Computed values

[r²SCAN+U] Y2CoTiO6 (No. 14), at 300 K: phonon frequency at 50% of cumulative κ_lat (grain size 100 nm) = 83 cm-1, phonon frequency at 90% of cumulative κ_lat (grain size 100 nm) = 257 cm-1
[r2SCAN] CaSc2S4 (No. 62), at 600 K: phonon frequency at 50% of cumulative κ_lat (grain size 100 nm) = 82 cm-1, phonon frequency at 90% of cumulative κ_lat (grain size 100 nm) = 237 cm-1